Computed values

KSc2NbO6 in C2/m / GGA-PBEsol / energy of formation: -3.01 eV per atom